{"formula": "ScGeIO₆", "sg": "P312", "xc": "DFT-LDA", "remark": "doubtful: the cell's symmetry or starting geometry may have kept it from a lower structure", "threshold energy for strong absorption (10 per micrometer) [eV]": 2.139, "reflectance at 589 nm [%]": 20.64, "index of refraction at 589 nm": 2.572, "k (589 nm)": 0.451, "index of refraction at 193 nm": 2.195, "k (193 nm)": 1.161}
{"formula": "zinc blende HgS", "case": "ε_[110] = +3.6%, uniaxial", "xc": "mBJ", "threshold energy for strong absorption (10 per micrometer) [eV]": 2.194, "reflectance at 589 nm [%]": 21.56, "index of refraction at 589 nm": 2.650, "k (589 nm)": 0.439, "index of refraction at 193 nm": 2.414, "k (193 nm)": 0.768, "measured": "unstrained HgS (F-43m): refractive index 3.37 (at 589 nm, cation coordination 4, mean if anisotropic)"}
{"formula": "4H-SnS₂", "sg": "P6₃mc", "case": "ε_[112̄0] = +2%, uniaxial", "xc": "DFT-LDA", "threshold energy for strong absorption (10 per micrometer) [eV]": 2.335, "reflectance at 589 nm [%]": 30.00, "index of refraction at 589 nm": 3.378, "k (589 nm)": 0.368, "index of refraction at 193 nm": 2.257, "k (193 nm)": 2.579, "measured": "unstrained SnS2 (CdI2 type, P-3m1): refractive index 2.72 (single crystal, at 2100 nm, in the basal plane, 300 K, reflectivity)"}
{"formula": "HfTi2S4Se2", "sg": "P-3m1", "xc": "r2SCAN+D3(BJ)", "threshold energy for strong absorption (10 per micrometer) [eV]": 1.260, "reflectance at 589 nm [%]": 32.31, "index of refraction at 589 nm": 2.668, "k (589 nm)": 1.520, "index of refraction at 193 nm": 1.796, "k (193 nm)": 1.693}
{"formula": "Ga3Al2P4Sb", "sg": "R3m", "xc": "HSE06 hybrid DFT", "threshold energy for strong absorption (10 per micrometer) [eV]": 2.967, "reflectance at 589 nm [%]": 28.70, "index of refraction at 589 nm": 3.307, "k (589 nm)": 0.021, "index of refraction at 193 nm": 1.780, "k (193 nm)": 2.939}
{"formula": "hexagonal LiO", "sg": "P63/mmc", "xc": "DD-r2SCANH", "threshold energy for strong absorption (10 per micrometer) [eV]": 7.464, "reflectance at 589 nm [%]": 4.931, "index of refraction at 589 nm": 1.571, "k (589 nm)": 0.000, "index of refraction at 193 nm": 1.749, "k (193 nm)": 0.001}
{"formula": "ordered Ba₀.₅Sr₀.₅O₂", "sg": "C2/m", "case": "at 4 gigapascals", "xc": "evGW@r2SCAN", "threshold energy for strong absorption (10 per micrometer) [eV]": 6.685, "reflectance at 589 nm [%]": 8.339, "index of refraction at 589 nm": 1.812, "k (589 nm)": 0.000, "index of refraction at 193 nm": 2.099, "k (193 nm)": 0.075}
{"formula": "chalcopyrite ZnSnP₂", "case": "biaxial ε∥ = +1%, (001) plane", "xc": "B3LYP", "threshold energy for strong absorption (10 per micrometer) [eV]": 2.747, "reflectance at 589 nm [%]": 31.04, "index of refraction at 589 nm": 3.506, "k (589 nm)": 0.178, "index of refraction at 193 nm": 1.950, "k (193 nm)": 2.847}